- the gas-phase dissociation NCO → CN + O, parent molecule: the neutral radical of the isocyanato ligand: PBE0-D3(BJ)//ωB97X-D3(BJ) (remark: not checked against measurements) bond dissociation energy at 0 K 6.19 eV
- [In(H2O)6]^3+ + CO3^2- = [In(HCO3)(OH)(H2O)4]^+ + H2O (aqueous), ligand, in any protonation state: carbonate: ωB97M-V/SMD//B3LYP-D4 with 12 explicit outer waters plus a DLPNO-CCSD(T) correction found without them (remark: the same calculation in ωB97M-V/SMD missed its lab check; the method's mean absolute error on like measurements is 2.3 log units) log10 of the binding constant at 25 °C 14.5
- OH-terminated α-cristobalite SiO2(101) bearing 4.9 single Si–OH groups per square nanometer, O atom (in C2HO3Ru; bonded to C; one of 2 alike) of the adsorbed product of the step O-Ru(C5H5)(CO)2* + H2O → O-Ru(OH)(CO)2* + CpH (earlier: RuCpEt(CO)2 binds at O-H and loses Et as C2H6), adsorbate coverage of 0.61 per nm²: HSE06 ΔSCF on r2SCAN+rVV10 geometries (remark: not checked against measurements; the product may have lower forms) core-level O 1s binding-energy shift (relative to O bonded to C in gaseous RuCpEt(CO)2) 1.45 eV
- gas-phase DEA reaction SnFCl + e⁻ → SnCl⁻ + F: B2GP-PLYP-D3(BJ)//ωB97X-D3(BJ) (remark: not checked against measurements) thermochemical threshold energy at 0 K 3.76 eV
- CH3CH2OH on the (111) surface of rhodium precovered with 6.0 chlorine atoms per nm², lateral cell area: 1.01 nm²: r2SCAN+rVV10//rev-vdW-DF2 (remark: the same calculation in rev-vdW-DF2 missed its lab check on clean surfaces; the slab's lower magnetic state isn't used) adsorption energy (negative if bound) -1.05 eV, change in adsorption energy from the clean surface (positive if weaker) -0.11 eV
- solid Hf(C5H5)2(CH3Se)2 (CH3Se has SMILES C[Se-]), molecular P41212 phase with a 4-formula-unit primitive cell: rev-vdW-DF2 (remark: this method missed its lab check on differences between like compounds; probably too high, as the crystal has no thermal expansion or disorder) sublimation entropy at 298 K and 1 bar 208 J/(mol K)
- gaseous AlH(NH2)⁻, singlet, anion of: amidohydridoaluminium: ωB97X-D3(BJ) Al-H distance (center to ligand) 1.706 Å, Al-N distance 1.854 Å, H-Al-N angle 96 degrees
- separation of Ni(OAc)⁺ into Ni⁺ and OAc fragments in vacuum: ωB97M-V//ωB97X-D3(BJ) (remark: not checked against measurements) dissociation energy at 0 K 3.69 eV
- H interstitial near the amorphous HfO2/amorphous InGa3Zn2O8 interface, d = 0.2 Å from interface 1 into a-InGa3Zn2O8, bonding: 1 O (q = +1), 1 Hf + 1 Zn (q = -1): TASK (remark: one site in one model; the same calculation in HSE06 missed its lab check) effective correlation energy U (charge 0) -3.77 eV
- e + CF3CH2CF3 → F + CF3CH2CF2+ + 2e (dissociative ionization, gas phase), parent molecule: 1,1,1,3,3,3-hexafluoropropane: ωB97M-V//ωB97X-D3(BJ) thermochemical threshold energy at 0 K 13.55 eV
- gaseous NbO2(OH), name: hydroxodioxoniobium: B2GP-PLYP-D3(BJ)//ωB97X-D3(BJ) (remark: not checked against measurements) adiabatic ionization energy 10.26 eV, vertical electron affinity 1.71 eV, adiabatic electron affinity 1.92 eV, anion vertical detachment energy 1.96 eV
- H at an interstitial site near the interface between (0001)-oriented 4H-SiC and its Al2O3 overlayer, 4.8 Å into the 4H-SiC from interface 2, the C face, (000-1), of 4H-SiC against Al2O3, bonded to 1 C + 1 Si at charge +1, bonded to 3 Si at charge -1: hybrid DFT (HSE06) (remark: one site in one model) net spin moment (charge state -1) 0.00 μB, length of the H atom's shortest bond, to Si (charge state -1) 1.722 Å, intrinsic atomic orbital (IAO) charge of the H atom (charge state -1) -0.29 e
- Si0.5Ge0.5(100)-(2×1):H (1 H per dimer atom), reaction Ge-H* + Ge2H6 → Ge-GeH2(GeH3)* + H2, A = 1.22 nm², P = 10 Pa: transition-state theory on rev-vdW-DF2//r2SCAN+rVV10 (remark: not checked against measurements; one random arrangement of the alloy) log10 of the rate constant of desorption of the gaseous product in s⁻¹ (250 °C) 12.6
- transition state for conversion of NbF5 and N2H4 into Nb(NH2NH)F4 and HF by homogeneous vapor-phase protonolysis, on the singlet potential energy surface: ωB97X-D3(BJ) Nb-F distance (breaking bond) 2.46 Å, Nb-F Mayer bond order (breaking bond) 0.28, H-N distance (breaking bond) 1.47 Å, H-N Mayer bond order (breaking bond) 0.22, Nb-N distance (forming bond) 2.12 Å, Nb-N Mayer bond order (forming bond) 1.18
- substitutional fluorine impurity (F_O) in low-density (5.53 g cm⁻³) amorphous InGaZnO4, on a threefold-coordinated O site with Ga (1.81, 1.90 Å) and In (2.14 Å) neighbors in the pristine host: DD-PBE0 (remark: a learned potential made the glass; not checked against measurements; one site in one model) reaction energy of filling the O vacancy (negative if favourable) (from ½F2, charge 0 when empty and +1 when filled, Fermi level at the conduction band minimum) -4.13 eV, reaction energy of filling the O vacancy (negative if favourable) (from ½F2, charge +2 when empty and +1 when filled, Fermi level at the conduction band minimum) -4.70 eV
- the reaction cyclo[CCCHCHCH]* → CCHCHCHC* on Mo(110) precovered with 10.7 O per nm², 1.12 nm² cell: rev-vdW-DF2 (remark: this method missed its lab check on clean surfaces' barriers; the layer rearranges into a higher form than its reference, and a lower one may exist; the layer has a lower arrangement that the search missed; the barrier may be far too high, as the path may not begin at the reactant's lowest pose) reverse activation barrier from the adsorbed product 1.41 eV